Simulation summary

| crystal | space group | case | method | result |
|---|---|---|---|---|
| tetragonal AlInP2 | #115 | K substitutional on Al | HSE06 | dNN(K–P) at q = -2 2.89 Å; Δr(K) from the lattice site, q = -2 0.72 Å |
| cubic Al3GaP4 | #215 | K substitutional on Al, an ordered alloy | DD-RSH-CAM | dNN(K–P) at q = -1 2.73 Å; Δr(K) from the lattice site, q = -1 0.54 Å; dNN(K–P) at q = -2 2.79 Å; Δr(K) from the lattice site, q = -2 0.47 Å |